DFT results

YScSe2 (P-3m1), (10-10) surface, 9.9 Å film by r²SCAN → calculated band gap 0.0 eV
BaAu4Bi (F-43m) by r²SCAN (remark: doubtful) → density of states within about 0.4 eV of the Fermi level 0.318 states/eV per atom
Rh3Sn (I4/mmm), (100) surface, 5.9 Å film by WC → work function 4.6 eV
triclinic Zr₇C₂N₅ (P1̄), point defect O_N (site 1 of 3), 1 in 10 by r2SCAN+D3(BJ) (remark: doubtful: it includes the strain energy of another functional's geometry) → substitution energy -1.6 eV